Calculations on tetragonal MnFeP (manganese iron phosphide) (P4/nmm) with LDA (remark: doubtful: it includes the strain energy of another functional's geometry) yield a formation energy of -0.59 eV/atom.